According to PBE+D3(BJ), HfPdSe2Te2 (Pm) has an average of the 6 shortest interatomic distances from the Pd site of 2.678 Å. According to rev-vdW-DF2, PdWS₂Se₂ (P2/m) has an average of the 6 shortest interatomic distances from the Pd site of 2.532 Å. According to PBEsol, K₂CoPdF₆ (P4/mmm) (on the lattice of K2CoNiF6) (remark: doubtful: a missing or small moment may come from starting with too little spin, or none) has an average of the 6 shortest interatomic distances from the Pd site of 2.010 Å.